A nanosheet of MoS3SeW (space group Cm, No. 8) (3 ML) was studied in EV93 (remark: doubtful), where its electron affinity equals 4.74 eV.

the Mo10Ta(100) surface (space group C2/m, No. 12) (11.2 Å thick film) was studied in PBEsol, where its work function equals 3.82 eV.

Pb substituting for In (site 3 of 4) in In4Al3P3As4 (space group Cm) (1 in 12) was studied in r2SCAN (remark: doubtful), where its net spin moment of the cell equals 0.333 μB and its largest spin moment on one atom equals 0.055 μB.

the AuSn(010) surface (space group Pnma, No. 62) (10.7 Å thick film) was studied in TASK, where its density of states within about 0.2 eV of the Fermi level equals 0.391 states/eV per atom.

Be3HgMg2Te6 (space group Cm, No. 8) was studied in HSE06 (remark: doubtful), where its mean electron mass equals 0.41 electron masses.

Within HSE06, the AuIn2Pd8(001) surface (space group C2/m, No. 12) (18.1 Å thick film) (remark: doubtful: it includes the strain energy of another functional's geometry) is found to have a surface energy of 1.40 J/m².

Within HSE06, Si substituting for Al in In3Ga2Al2As7 (space group I-4m2) (1 in 4) is found to have a calculated widest gap near the Fermi level of 0.742 eV and a calculated gap between filled and empty levels of 0.000 eV.

the CsRhSe2(11-20) surface (space group P-3m1, No. 164) (9.7 Å thick film) was studied in PBEsol, where its calculated smallest direct gap equals 0.226 eV.

Within AM05, the C4SiTaTi2(11-20) surface (space group P3m1, No. 156) (6.5 Å thick film) is found to have a density of states within about 0.2 eV of the Fermi level of 0.273 states/eV per atom.

A nanosheet of S4Sb6Te5 was studied in rev-vdW-DF2 (remark: doubtful), where its electron affinity equals 4.49 eV.

Si substituting for As in U2AsN2 (space group P-3m1) (25% Si) was studied in PBEsol, where its density of states within about 0.4 eV of the Fermi level equals 1.670 states/eV per atom, its spin polarisation near the Fermi level equals 51.57 %, its net spin moment of the cell equals 9.691 μB and its largest spin moment on one atom equals 1.003 μB.

A N-on-O substitution (6-fold site) in IrMgNa2O4 (space group P2/m, No. 10) (6.25% N substitution) was studied in r2SCAN, where its lattice constant a equals 5.248 Å, its lattice constant b equals 3.138 Å, its lattice constant c equals 5.554 Å, its mean distance from the doped site to its 6 nearest neighbours equals 2.255 Å and its change in volume per atom equals 0.740 %.

Within PBEsol, a Sb-on-Ge substitution (6-fold site) in Ca3Ge4Mg4 (space group C2/m, No. 12) (1 out of 12) is found to have a density of states within about 0.4 eV of the Fermi level of 0.201 states/eV per atom.

A S-on-Te substitution in rock salt tin telluride (3.7% S substitution) was studied in r2SCAN (remark: doubtful: the cells may differ in a second way, such as a distortion that only some of them made, so their differences needn't come from the stated change), where its calculated gap between filled and empty levels equals 0.439 eV.

Within HSE06, Na substituting for Au in Au (space group Fm-3m) (1 in 27) (remark: doubtful) is found to have a density of states within about 0.4 eV of the Fermi level of 0.245 states/eV per atom.

Within HSE06, the (100) surface of CoAgAl2 (space group I-4m2) (7.3 Å film) is found to have a density of states within about 0.2 eV of the Fermi level of 0.402 states/eV per atom.

ordered CdS0.5Te0.5 (space group P3m1, No. 156) was studied in r2SCAN, where its lattice constant a equals 4.408 Å and its lattice constant c equals 21.53 Å.

Within LDA, a B-on-Ga substitution (site 2 of 7) in ordered Ga0.875Al0.125P (space group Cm, No. 8) (7.14% B substitution) is found to have a calculated widest gap near the Fermi level of 0.686 eV and a calculated gap between filled and empty levels of 0.686 eV.

Within r2SCAN, BaCa8Sr4 (space group C2/m, No. 12) is found to have a shortest distance between two atoms of 3.996 Å.

Re substituting for Mn (next to 6 Mn and 8 V) in V2Mn3Al (space group P4/mmm) (1 in 12) was studied in PBEsol, where its substitution energy equals 0.12 eV.

Within HSE06, a neutral missing Ag atom in Ag2Bi2Cs3Rb (space group Pm, No. 6) (32-atom simulation cell) is found to have a calculated widest gap near the Fermi level of 0.752 eV and a calculated gap between filled and empty levels of 0.000 eV.

Within HSE06, the Al4HfTi2(101) surface (space group I4/mmm, No. 139) (8.3 Å thick film) is found to have a density of states within about 0.2 eV of the Fermi level of 0.482 states/eV per atom.

the B2CCo2Tm(100) surface (space group I4/mmm, No. 139) (3.5 Å thick film) was studied in PBEsol, where its mean distance to the nearest neighbour equals 1.771 Å, its distance between the film's outermost nuclei equals 1.748 Å and its shortest distance between two atoms equals 1.462 Å.

Within r2SCAN, F2Li5NaTe2 (space group I4/mmm, No. 139) (remark: doubtful) is found to have a hole mass (harmonic mean over directions) of 0.379 m_e.

the BiSb3Te6(010) surface (space group P2_1/m, No. 11) (4.3 Å thick film) was studied in HSE06, where its electron affinity equals 3.85 eV.

Within PET-OMat-S (machine-learned potential), a Zr-on-Ca substitution in Ca2CuP2Pd (space group P-6m2, No. 187) (1 out of 18) is found to have a substitution energy of 0.10 eV.

Within PBEsol, Co2NiPt3 (space group P1, No. 1) is found to have a density of states within about 0.4 eV of the Fermi level of 1.143 states/eV per atom, a spin polarisation near the Fermi level of -55.38 % and a largest spin moment on one atom of 1.948 μB.

Within PBEsol, a Si-on-C substitution in CCrHfN (space group P4/mmm, No. 123) (1 out of 8) is found to have a density of states within about 0.4 eV of the Fermi level of 0.436 states/eV per atom, a net spin moment of the cell of 0.000 μB and a largest spin moment on one atom of 2.264 μB.

Within PBEsol+D3(BJ), AlB2GaN4 (space group P3m1, No. 156) (remark: doubtful: it includes the strain energy of another functional's geometry) is found to have an energy of formation of -0.80 eV per atom.

Within r2SCAN, a neutral Ag antisite on the Sr site (next to 3 Ag) in Ag2Pd2Sr7 (space group Imm2, No. 44) (33-atom simulation cell) is found to have a density of states within about 0.4 eV of the Fermi level of 0.551 states/eV per atom.

A neutral missing Sc atom in MgOSc2Zr (space group P4/mmm, No. 123) (40-atom supercell, elemental reference states) was studied in BLYP (remark: doubtful: it includes the strain energy of another functional's geometry), where its defect formation energy equals 1.30 eV.

Bi6As2SbS11 (space group P1) (far pair) was studied in PBE0-1/3 (remark: doubtful: the cells may differ in a second way, such as a distortion that only some of them made, so their differences needn't come from the stated change), where its calculated widest gap near the Fermi level equals 2.095 eV and its calculated gap between filled and empty levels equals 2.095 eV.